DD-PBE0 on HSE06 geometries predicts that an iridium-for-aluminum substitution in wurtzite AlN [#186] (charge -2, spin 1, about C3v symmetry, nucleus: Al with 4 N at 1.87 to 1.90 Å, 5.16 Å from the atom with the most spin, mean of 6 alike) has a ²⁷Al quadrupolar coupling constant of 2.23 MHz and a spin-up minus spin-down electron count in the atom's Voronoi cell of 0.001 electrons.